Computed values

According to r²SCAN, MgCaRh2Ge2 (space group P4mm, #99) has a room-temperature resistivity of 42.3 micro-ohm cm.
According to r²SCAN, YNi3ZnAl (space group P2/m) has a room-temperature resistivity of 13.7 micro-ohm cm.